First-principles data

formula  space group  case  method  near-Fermi-level density of states (DOS, window half-width ≈ 0.2 eV) [states/eV per atom]
MgZr2Ir3  P4/mmm  (110) surface, 9.3 Å film  PBEsol  0.327
AuBi  Fddd  (001) surface, 11.6 Å film  r2SCAN  0.460